Calculated properties

Formula	Space group	System	Functional	Remark	Result
amorphous mixed oxide of indium, gallium and zinc in the atomic proportions 1:3:6	-	Ga atom (bonded to 4 O; 3.37 Å from the defect) at an O vacancy holding one H (charge +1; as H on metal; the missing O was bonded to 1 In, 1 Ga and 1 Zn; nearest metals Ga at 2.0 Å, Zn at 2.3 Å, In at 2.7 Å, Zn at 3.3 Å and Zn at 3.5 Å)	r²SCAN	not checked against measurements; a learned potential made the glass; includes a lasting rearrangement of the glass; without the cell's charged background, about 0.2 eV higher per unit of positive charge; with the core hole its sign may differ	initial-state Ga 1s binding energy relative to the average for gallium in the defect-free film -0.40 eV; defect-induced initial-state shift in the Ga 1s binding energy of the same atom 0.09 eV
beta-silicon nitride	P63/m	point defect C_{N}, 3-coordinate N site, mean N–Si bond length 1.73 Å, spin-only moments 0 μB (charge +1) and 1 μB (charge 0)	HISS + one-dimensional multiphonon theory with HSE06 coupling	one vibration describes it poorly; other routes probably dominate; depends on where the coupling is taken; such values missed their lab check badly, and real capture can be far faster	direct multiphonon electron capture cross-section at 300 K, charge state +1 1.9e-15 cm²
O vacancy occupied by a single H atom in amorphous In-Ga-Zn-O (In:Ga:Zn = 1:1:2)	-	+1 charge state, H–Zn and H–In bond lengths 1.65 and 1.90 Å, shortest H···O distance 2.77 Å	r²SCAN	a learned potential made the glass; this method's wavenumbers just missed their lab check	highest harmonic vibrational frequency of H 1566 1/cm; Q_B(H) -0.44 e
a 3-layer stack of GaSe in AbbA BccB CbbC stacking	-	sites lettered from the bottom, anions in capitals	rev-vdW-DF2 with spin-orbit coupling	not checked against measurements	contribution of layer 2 from the bottom to the conduction band minimum 38 %; contribution of layer 3 from the bottom to the conduction band minimum 30 %
tetragonal (P42/nmc) ZrO2 with Mg on 3.12% of the cation sites and compensating vacancies on 1.56% of the O sites	-	clamped to the polar phase's (111) plane at -1% biaxial strain, in its own lowest orientation, one quasi-random Zr31MgO63 cell	r²SCAN	not checked against measurements	pseudocubic short-axis length 5.083 Å; intermediate pseudo-cubic cell parameter 5.085 Å; longest edge of the pseudocubic cell 5.213 Å
amorphous mixed oxide of indium, gallium and zinc in the atomic proportions 1:1:4	-	O atom (bonded to 2 In and 2 Zn; to 1 In, 1 Ga and 2 Zn without the defect; 3.32 Å from the defect) at interstitial H (charge -1; as a hydroxyl; nearest metals Ga at 2.5 Å, In at 2.5 Å, In at 2.6 Å, In at 2.7 Å and Zn at 2.8 Å)	HSE06 on r2SCAN geometries	such values missed their lab check; a learned potential made the glass; it may ionize in a larger cell; metals trap two of the electrons, and in HSE06 such forms are almost never as stable as charge +1; includes a lasting rearrangement of the glass	nuclear quadrupole coupling constant C_Q of ¹⁷O 1.99 MHz
C2H5 adsorbed on the (110) facet of Mo5Si3 with Si as the terminating layer	-	-	rev-vdW-DF2	this method missed its lab check	ΔE_f [CH4(g)/H2(g) reference] 0.73 eV
Na substituted at the W position in non-crystalline W4N	-	arithmetic mean over sites	r²SCAN	not checked against measurements; a learned potential made the glass	E_sub (vs. bulk Na and bulk W) 2.85 eV
the aqueous cleavage of the Si-H bond of Si(GeH3)F2-H (a cluster model of SiGe) by OH⁻	-	3 further explicit waters, etchant at 1 mol/L, associative path	ωB97M-V/C-PCM//B3LYP-D4	this method missed its lab check; another path, with a much lower barrier, may be taken instead	effective activation Gibbs energy at 25 °C (maximum rise above the lowest preceding minimum, reactants included) 71.8 kJ mol⁻¹; common logarithm of the transition-state theory (TST) rate per bond per second in 1 molar etchant at 25 °C 0.2
amorphous In-Zn oxide (In:Zn = 1:1)	-	O atom (of a hydroxyl; neighbours In at 2.19 Å (which has 5 O), In at 2.48 Å (6 O), In at 2.56 Å (6 O); H at 0.969 Å; 0.97 Å from the defect) at interstitial H (charge +1; as a hydroxyl; nearest metals Zn at 2.3 Å, Zn at 2.5 Å, In at 2.6 Å, Zn at 2.9 Å and In at 2.9 Å), 1 eV broadening, energy scale calibrated to ZnO's measured peak	r2SCAN with a full core hole	not checked against measurements; a learned potential made the glass	absolute height of the 1st of 3 peaks in the oxygen K-edge absorption spectrum 1.38 Mb; peak absorption cross section at the oxygen K edge (2nd peak out of 3) 0.83 Mb; O K-edge XAS peak height (absolute cross section, 3rd of 3 peaks) 0.46 Mb
single silicon adatom on the silicon/zirconium-terminated (001) face of CrB-structured ZrSi	-	ideal, unreconstructed surface	r2SCAN + transition-state theory with r2SCAN vibrations	this method missed its lab check on pure metals' adatoms; this ideal face wouldn't be stable in equilibrium	log10 of the defect diffusion coefficient along [100] in cm²/s at 300 °C -12.2
HfO2/SiO2 gate stack on Si0.75Ge0.25(001) biaxially strained to Si	-	O atom (bonded to 2 Si at 1.59 to 1.67 Å with an angle of 138°; 3.4 Å from the defect's centre; 0.8 Å into the amorphous SiO2 from the Si0.75Ge0.25/SiO2 interface at the channel's lower face) at a Si dangling bond (backed by two Ge and one Si) (charge -1; 0.3 Å into the Si0.75Ge0.25 from the Si0.75Ge0.25/SiO2 interface at the channel's lower face) in a stack	PBEsol ΔSCF on HSE06 geometries	atoms' shifts narrowly missed their lab check; one small model of the interface; the alloy is an ordered stand-in	O 1s core-level shift relative to the same atom in the defect-free structure -0.41 eV; initial-state term of ΔE_B(O 1s) relative to the same atom in the defect-free model -0.38 eV; ΔE_B^final(O 1s), screening term only, vs. the same atom without the defect -0.03 eV
amorphous SiOC (9 at.% C, no H, modeled as Si42C10O64)	-	reaction Si-O + HF → Si-F + H-O of one molecule with one Si-O bond, at one typical 1.63 Å bond of the attacked SiO4 unit, leaving O shared by 2 Si with a bond angle of 134°, transition-state values	r2SCAN+rVV10	the glass is a bond-switching model; the attacked bond doesn't fully break	Bader effective charge of the Si being attacked 3.26 e; Bader charge on the leaving O atom -1.59 e; q_Bader(F of the molecule) -0.82 e; partial charge (Bader) on the transferred H 0.72 e
MoO2Cl2 adsorbed on Ge(100)-(2×1), with one H on each dimer atom	-	coverage 0.78 per nm², intact	rev-vdW-DF2//r2SCAN+rVV10	not checked against measurements; at best metastable, as a reacted form is lower in r2SCAN+rVV10	adsorption energy (negative if bound) -0.39 eV
gallium nitride	-	V_{Ga}-V_{N} complex, lowest-energy configuration for each charge state	DD-r2SCAN	not checked against measurements	charge-state -2 relaxation volume, Fermi level pinned to the valence band edge -2.1 Å3; defect relaxation volume in charge state -2 at E_F = E_CBM -14.1 Å3; gradient of formation energy against tensile biaxial strain, (001) plane, charge -2, p-type limit (E_F at VBM) 123 meV/%; slope of defect formation energy vs. tensile strain, uniaxial stress along [100], charge -2, Fermi level at the valence band edge 41 meV/%
zinc-blende InP	F-43m	vanadium (V, which isn't a vacancy) on In's site, with the pure elements as reservoirs	HSE06	a hybrid suits this metal reservoir poorly; not checked against measurements	defect formation energy at mid-gap -0.31 eV; favored charge state for the Fermi level at the gap center 0.00 e; defect formation energy at the valence band maximum (q = 0) -0.31 eV
(0001) face of bare ruthenium	-	ordered monolayer of the thiol C8H18S (R-SH → RS* + ½ H2, R = octyl), molecules packed at 5.29 per nm², 1 to a cell	rev-vdW-DF2	this kind of calculation missed its lab check	coating thickness t (highest atom of the surface before coating to highest atom of the monolayer, H ignored) 11.0 Å
reaction Rh(EtCp)(cod)* + O* → Rh(cyclo[CCH2CH2CHCHCH2CH2CH])(EtCp)* + OH* on Rh(211)	-	cod: 1,5-cyclooctadiene	rev-vdW-DF2	this method missed its lab check; the barrier may be far too high, as the path may not begin at the reactant's lowest pose	E_TS − E_IS, with the reactants adsorbed separately as the initial state 0.87 eV
amorphous mixed oxide of indium, gallium and zinc in the atomic proportions 1:3:2	-	Ga atom (with a share of the trapped electrons; neighbours O at 1.89, 1.92 and 1.94 Å; nearest metal Zn at 2.38 Å; 3.25 Å from the defect) at interstitial H (charge -1; as a hydroxyl; nearest metals Zn at 2.4 Å, Zn at 2.5 Å, Ga at 2.5 Å, Zn at 2.8 Å and In at 3.1 Å)	r²SCAN	a learned potential made the glass; metals trap two of the electrons, and in HSE06 such forms are almost never as stable as charge +1; includes a lasting rearrangement of the glass	n_s(defect) − n_s(no defect) within the same atom's sphere 0.16
aqueous conversion of [TeF(OH)3(H2O)] (distorted square pyramidal, singlet) to [TeF(OH)3] (seesaw, singlet)	-	reaction balanced with liquid water	LC-ωPBE-D3(BJ)/SMD//B3LYP-D4 with no outer waters	not checked against measurements	standard Gibbs energy change at 25 °C -15.5 kJ mol⁻¹
NaHg2	P6/mmm	cell and coordinates from the r²SCAN meta-GGA	HSE06 + Boltzmann transport with a constant mean free path	not checked against measurements; the lattice has imaginary phonons at 295 K in one or more functionals	three-axis-averaged transverse orbital Δρ/ρ(0) at Bℓ = 100 T nm (ℓ the mean free path) 1.1 %; three-axis-averaged transverse orbital Δρ/ρ(0) at Bℓ = 1000 T nm (ℓ the mean free path) 27 %; orbital Δρ/ρ (B ∥ I, three-axis average, Bℓ = 100 T nm) 0.35 %; orbital Δρ/ρ (B ∥ I, three-axis average, Bℓ = 1000 T nm) 8.0 %
tetragonal (P42/nmc) ZrO2 with La on 6.25% of the cation sites and compensating vacancies on 1.56% of the O sites	-	clamped to the polar phase's (001) plane at -3% biaxial strain, in its own lowest orientation, one quasi-random Zr30La2O63 cell	r2SCAN+rVV10	not checked against measurements	calculated band gap (counting any defect levels) 4.47 eV
gas-phase reaction Si(OMe)3(StBu) → Si(OMe)3(SH) + Me2C=CH2	-	-	transition-state theory on ωB97M(2)//PBE0-D3(BJ)	not checked against measurements	log10(k∞/s⁻¹) at 200 °C -10.0; log10(k∞/s⁻¹) at 300 °C -5.8; log10(k∞/s⁻¹) at 400 °C -2.8
wurtzite AlN	P63mc	interstitial Pd	HSE06	a lower state may be missing; this method missed its lab check on levels	300 K emission peak width (FWHM) for capture of a CBM electron by the +1 charge state 0.65 eV